Simulation summary

GaN–In0.125Al0.625Ga0.25N heterointerface (substrate: GaN(10−10)) | HSE06 with spin–orbit coupling (remark: this method failed a lab check: barrier for holes) | valence band lineup (GaN measured from In0.125Al0.625Ga0.25N): 0.244 eV
MoSTe on GaSe | r2SCAN+rVV10 | binding energy Eb: 14.7 meV Å⁻² | interlayer spacing: 3.71 Å | interfacial dipole: -0.0551 eV
orthorhombic Ru2Si (010)/cubic Cu (100) interface | r2SCAN+rVV10 | separation work: 3.93 J m-2 | minimum distance across the interface d_min: 2.50 Å | Φ(Ru2Si) − Φ(Cu): 0.322 eV
cubic Al (110)/cubic V3Si (110) interface, lattice match 4 | r2SCAN+rVV10 | separation work: 4.46 J m-2 | minimum distance across the interface d_min: 2.51 Å | Φ(Al) − Φ(V3Si): 0.0851 eV
orthorhombic Mo2C (010)/tetragonal Ag4SiO4 (110) interface | r2SCAN+rVV10 | minimum distance across the interface d_min: 2.10 Å | interfacial dipole: 0.334 eV
orthorhombic LaGaO3 (001)/cubic Gd2O3 (110) interface | r2SCAN+rVV10 with HSE06 band edges (remark: 4f levels left out) | valence band lineup (LaGaO3 measured from Gd2O3): -0.358 eV | conduction band lineup (LaGaO3 measured from Gd2O3): -0.246 eV
rhombohedral BaGeF6 (10-10)/monoclinic HfZrO4 (001) [ferroelectric hafnia (100)] interface | r2SCAN+rVV10 with HSE06 band edges | valence band lineup (BaGeF6 measured from HfZrO4): -2.71 eV | conduction band lineup (BaGeF6 measured from HfZrO4): 0.130 eV
tetragonal Ta3B2 (110)/cubic Cu (111) interface, lattice match 3 | r2SCAN+rVV10 | separation work: 4.11 J m-2 | minimum distance across the interface d_min: 2.54 Å | Φ(Ta3B2) − Φ(Cu): -0.00562 eV
Pnma NiGe(001) on I-42d CuInTe2(110) | r2SCAN+rVV10 | minimum distance across the interface d_min: 2.43 Å | interfacial dipole: 0.0272 eV
LuTi gate on a-HfO2 | DFT (r2SCAN) (remark: a learned potential made the glass) | Φm,vac (separated metal slab): 3.12 eV | W_sep (unrelaxed): 4.28 J m-2
tetragonal In (101)/hexagonal Y5Ge3 (0001) interface | r2SCAN+rVV10 | separation work: 2.31 J m-2 | minimum distance across the interface d_min: 2.83 Å | Φ(In) − Φ(Y5Ge3): 1.56 eV
Mo0.75W0.25Te2 on SnS2 | HSE06 with r2SCAN's spin-orbit shift (remark: unreliable, as it has next to no gap) | calculated band gap Eg of SnS2: 2.46 eV | calculated band gap Eg of Mo0.75W0.25Te2: 1.33 eV
GaP–AlP heterointerface (substrate: Al0.4375Ga0.5625P(001)) | HSE06 with spin–orbit coupling | conduction band lineup (AlP measured from GaP): -0.577 eV | valence band lineup (GaP measured from AlP): 0.614 eV | calculated band gap Eg of GaP: 2.19 eV | calculated band gap Eg of AlP: 2.22 eV [expt.: the interface of AlP with GaP (zincblende): valence band offset = 0.55 eV (GaP's edge is the higher)]
P-4m2 CdZnTe2(100) [zincblende (110)] on P21/c ZnAs2(010) | r2SCAN+rVV10 with HSE06 band edges | valence band lineup (CdZnTe2 measured from ZnAs2): 0.0254 eV | conduction band lineup (CdZnTe2 measured from ZnAs2): 0.675 eV
trigonal PtSe2 (0001)/tetragonal CaZnF4 (112) interface | r2SCAN+rVV10 | minimum distance across the interface d_min: 2.84 Å | interfacial dipole: -1.04 eV
orthorhombic Hf3AlN (001)/cubic ZnSe (110) interface | r2SCAN+rVV10 (remark: this method failed a lab check: work of separation) | separation work: 1.72 J m-2
orthorhombic CaNb2O4 (010)/tetragonal PtS (110) interface | r2SCAN+rVV10 | separation work: 1.70 J m-2 | minimum distance across the interface d_min: 2.24 Å | interfacial dipole: -2.64 eV
cubic CeO2 (110)/cubic Si (110) interface, lattice match 2 | r2SCAN+rVV10 with HSE06 band edges | valence band lineup (CeO2 measured from Si): -2.40 eV | conduction band lineup (CeO2 measured from Si): -0.0400 eV
In2AlN3 (space group Cmc21) | hybrid DFT (HSE06) | calculated bandgap energy: 2.1 eV
K in Ni at 600 K | DFT (r2SCAN) | free energy of grain boundary segregation: -1.94 eV | segregation energy at the most favorable site: -2.02 eV | volume misfit of the solute atom: 13.1 Å³
Fm-3m Pt(111) on Pnma InSbS3(001) | r2SCAN+rVV10 | minimum distance across the interface d_min: 2.22 Å | interfacial dipole: 0.612 eV
hexagonal WC (10-10)/tetragonal PbTiO3 (100) interface | r2SCAN+rVV10 (remark: this method failed a lab check: work of separation) | separation work: 1.39 J m-2
rhombohedral Bi2Te2Se (0001)/cubic BaO (100) interface | r2SCAN+rVV10 with HSE06 band edges | valence band lineup (Bi2Te2Se measured from BaO): 0.112 eV | conduction band lineup (Bi2Te2Se measured from BaO): -2.82 eV
In0.1875Al0.8125N/In0.25Al0.75N on ZnO(0001) | HSE06 with spin–orbit coupling | calculated band gap Eg of In0.25Al0.75N: 3.56 eV